Simulation summary

Compound & Symmetry & Case & Functional & Remark & Result \\
\hline
InGa$_{2}$AsSb$_{2}$ & No. 156 & +1.5% shear strain between [0001] and [1-100] & PBEsol & - & nearest-neighbor distance averaged over all atoms 2.616 Å; d$_{min}$(As–first shell) 2.582 Å; maximum distance from As to its first-shell neighbors 2.624 Å \\
FeAl & Pm-3m & +2% uniaxial strain along [001], other dimensions held & PBEsol & - & nearest-neighbor distance averaged over all atoms 2.481 Å; d$_{min}$(Al–first shell) 2.481 Å; maximum distance from Al to its first-shell neighbors 2.481 Å \\
CuTlO2 & R-3m & on the lattice of NaTlO2 & PBE & doubtful & nearest-neighbor distance averaged over all atoms 2.376 Å; avg. NN distance at the Cu site (6 neighbors) 2.335 Å \\
SrAl$_{2}$PbO$_{6}$ & No. 123 & on the lattice of BaAl2PbO6 & PBE & - & nearest-neighbor distance averaged over all atoms 2.085 Å; avg. NN distance at the Sr site (12 neighbors) 2.750 Å \\
delafossite CuYO2 & R-3m & +6.75% shear strain between [0001] and [1-100] & PBEsol & - & nearest-neighbor distance averaged over all atoms 1.924 Å; d$_{min}$(Y–first shell) 2.269 Å; maximum distance from Y to its first-shell neighbors 2.270 Å \\
ScZnInO$_{4}$ & No. 160 & -2.4% uniaxial strain along [11-20], other dimensions held & PBEsol & - & nearest-neighbor distance averaged over all atoms 2.008 Å; d$_{min}$(In–first shell) 2.181 Å; maximum distance from In to its first-shell neighbors 2.231 Å \\
TiCo$_{6}$Ge$_{3}$Si$_{3}$ & No. 156 & -3% biaxial strain in the (0001) plane, other dimensions held & PBE & - & nearest-neighbor distance averaged over all atoms 2.371 Å; d$_{min}$(Si–first shell) 2.328 Å; maximum distance from Si to its first-shell neighbors 2.519 Å \\
ZrTiSe2Te2 & - & sheet, +0.75% biaxial strain in its plane & PBE & - & nearest-neighbor distance averaged over all atoms 2.675 Å; geometric thickness (center to center of the outermost atoms) 3.360 Å; d$_{min}$(Ti–first shell) 2.577 Å; maximum distance from Ti to its first-shell neighbors 2.832 Å \\
Ni2Al5 & I4/mmm & +2.4% uniaxial strain along [110], other dimensions held & PBEsol & - & nearest-neighbor distance averaged over all atoms 2.574 Å; d$_{min}$(Al–first shell) 2.452 Å; maximum distance from Al to its first-shell neighbors 2.935 Å \\
MgCuO₂ & P4mm, No. 99 & on the lattice of MgSnO2 & PBE+D3(BJ) & - & nearest-neighbor distance averaged over all atoms 1.942 Å; avg. NN distance at the Cu site (4 neighbors) 1.942 Å \\
NbSSe & No. 156 & +2.4% biaxial strain in the (0001) plane, other dimensions held & PBE+D3(BJ) & - & nearest-neighbor distance averaged over all atoms 2.536 Å; d$_{min}$(S–first shell) 2.478 Å; maximum distance from S to its first-shell neighbors 2.498 Å \\
CuGaS$_{2}$ & No. 156 & -1% biaxial strain in the (0001) plane & PBEsol & doubtful & nearest-neighbor distance averaged over all atoms 2.222 Å; d$_{min}$(S–first shell) 2.197 Å; lattice strain perpendicular to the (0001) planes 0.612 % \\
Ba$_{2}$LaAu$_{3}$O$_{7}$ & No. 47 & on the lattice of Ba2LaCu3O7 & r2SCAN & - & nearest-neighbor distance averaged over all atoms 2.126 Å; mean radius of the first coordination shell around the gold site 2.023 Å \\
HfGeSi$_{2}$O$_{8}$ & No. 119 & on the lattice of HfZrSi2O8 & PBEsol & - & nearest-neighbor distance averaged over all atoms 1.730 Å; avg. NN distance at the Ge site (8 neighbors) 2.158 Å \\
BiSb$_{3}$Te$_{6}$ & No. 160 & +1% uniaxial strain along [1-100], other dimensions held & PBE+D3(BJ) & - & nearest-neighbor distance averaged over all atoms 3.052 Å; d$_{min}$(Bi–first shell) 3.063 Å; maximum distance from Bi to its first-shell neighbors 3.243 Å \\
InGa5P6 & P3m1 & +1.8% shear strain between [1-100] and [11-20] & r2SCAN & - & nearest-neighbor distance averaged over all atoms 2.378 Å; d$_{min}$(In–first shell) 2.471 Å; maximum distance from In to its first-shell neighbors 2.552 Å \\
GaVTe4 & P2/m & -1.5% uniaxial strain along [001], other dimensions held & PBE+D3(BJ) & - & nearest-neighbor distance averaged over all atoms 2.706 Å; d$_{min}$(V–first shell) 2.670 Å; maximum distance from V to its first-shell neighbors 2.705 Å \\
WZr$_{3}$Si$_{4}$ & No. 6 & on the lattice of WTi3Si4 & PBE & - & nearest-neighbor distance averaged over all atoms 2.466 Å; avg. NN distance at the Zr site (7 neighbors) 2.627 Å \\
PtS & P42/m & on the lattice of PdS & PBE & - & nearest-neighbor distance averaged over all atoms 2.346 Å; avg. NN distance at the Pt site (4 neighbors) 2.363 Å \\
Ni$_{2}$PBr & No. 156 & on the lattice of Ni2PCl & PBEsol & - & nearest-neighbor distance averaged over all atoms 2.137 Å; avg. NN distance at the Br site (4 neighbors) 2.338 Å \\
TiTa2NbCo8 & R3m & +1.6% uniaxial strain along [0001], other dimensions held & PBEsol & - & nearest-neighbor distance averaged over all atoms 2.459 Å; d$_{min}$(Co–first shell) 2.315 Å; maximum distance from Co to its first-shell neighbors 2.378 Å \\
In$_{5}$GaN$_{6}$ & No. 156 & +3% biaxial strain in the (0001) plane, other dimensions held & PBEsol & - & nearest-neighbor distance averaged over all atoms 2.142 Å; d$_{min}$(N–first shell) 1.951 Å; maximum distance from N to its first-shell neighbors 2.209 Å \\
SrGaSO$_{2}$ & No. 123 & on the lattice of SrFeSO2 & LDA & - & nearest-neighbor distance averaged over all atoms 2.158 Å; avg. NN distance at the Ga site (4 neighbors) 1.940 Å \\
MoS$_{2}$ & - & sheet, -0.8% biaxial strain in its plane & PBEsol & - & nearest-neighbor distance averaged over all atoms 2.386 Å; geometric thickness (center to center of the outermost atoms) 3.135 Å; d$_{min}$(Mo–first shell) 2.386 Å; maximum distance from Mo to its first-shell neighbors 2.386 Å \\
SrScIr$_{4}$ & No. 216 & +4.5% biaxial strain in the (001) plane, other dimensions held & PBEsol & - & nearest-neighbor distance averaged over all atoms 2.799 Å; d$_{min}$(Sr–first shell) 3.181 Å; maximum distance from Sr to its first-shell neighbors 3.341 Å \\
Sr$_{2}$ZrVO$_{6}$ & No. 123 & +4.5% biaxial strain in the (001) plane, other dimensions held & PBE & - & nearest-neighbor distance averaged over all atoms 2.202 Å; d$_{min}$(Sr–first shell) 2.917 Å; maximum distance from Sr to its first-shell neighbors 2.962 Å \\
wolframite-type ScTaO$_{4}$ & - & -4.5% biaxial strain in the (001) plane, other dimensions held & PBEsol & - & nearest-neighbor distance averaged over all atoms 1.915 Å; d$_{min}$(Sc–first shell) 2.004 Å; maximum distance from Sc to its first-shell neighbors 2.086 Å \\
TiSiC$_{2}$ & No. 186 & +3% biaxial strain in the (0001) plane, other dimensions held & PBE & - & nearest-neighbor distance averaged over all atoms 1.956 Å; d$_{min}$(Ti–first shell) 2.021 Å; maximum distance from Ti to its first-shell neighbors 2.148 Å \\
Fe$_{4}$CoNi & No. 38 & +1.5% shear strain between [010] and [100] & PBE & - & nearest-neighbor distance averaged over all atoms 2.451 Å; d$_{min}$(Co–first shell) 2.447 Å; maximum distance from Co to its first-shell neighbors 2.901 Å \\
Na2KAlF6 & Fm-3m & on the lattice of Na2KScF6 & PBEsol & - & nearest-neighbor distance averaged over all atoms 2.181 Å; avg. NN distance at the Al site (6 neighbors) 1.847 Å \\
Ti$_{4}$N$_{4}$SO & No. 8 & +4.5% shear strain between [100] and [010] & PBE & - & nearest-neighbor distance averaged over all atoms 1.921 Å; d$_{min}$(N–first shell) 1.904 Å; maximum distance from N to its first-shell neighbors 1.944 Å \\
TiVO$_{4}$ & No. 65 & -3% uniaxial strain along [001], other dimensions held & PBE & - & nearest-neighbor distance averaged over all atoms 1.911 Å; d$_{min}$(O–first shell) 1.901 Å; maximum distance from O to its first-shell neighbors 2.010 Å \\